crystal	symmetry	case	theory	remark	surface energy [J/m²]
Ga<sub>2</sub>OCl<sub>4</sub> (101)	No. 2	-	r²SCAN+rVV10	-	0.2
Sc<sub>4</sub>Hf<sub>2</sub>Tc<sub>3</sub>Al<sub>3</sub> (11-21)	No. 164	-	r2SCAN meta-GGA	-	2.0
BaMgPt<sub>2</sub>O<sub>6</sub> (001)	No. 20	-	r2SCAN meta-GGA	may be polar	1.5
Lu<sub>3</sub>BiMo<sub>2</sub>O<sub>12</sub> (01-1)	No. 2	-	r²SCAN+U	-	0.8
CaZn2In2	I4/mmm	(100) surface	r2SCAN meta-GGA	-	0.8
Cs3Hf3Ge3TaO16	R3m	(10-11) surface	r2SCAN meta-GGA	may be polar	1.0
Ca<sub>5</sub>(BO<sub>3</sub>)<sub>3</sub>F (11-1)	No. 8	-	r2SCAN meta-GGA	-	0.9
HfNb<sub>4</sub>Mo (110)	No. 123	-	DFT (PBEsol)	-	2.3
MgAl<sub>2</sub>SiP<sub>4</sub> (211)	No. 121	-	r²SCAN+rVV10	-	1.2
Sc<sub>7</sub>B<sub>8</sub>O<sub>3</sub> (0001)	No. 164	-	r2SCAN meta-GGA	-	2.0
Ni<sub>2</sub>V<sub>8</sub>O<sub>15</sub> (20-3)	No. 15	-	r2SCAN meta-GGA	-	1.4
Sc<sub>2</sub>Nb<sub>2</sub>VIn (110)	No. 123	-	DFT (PBEsol)	-	1.6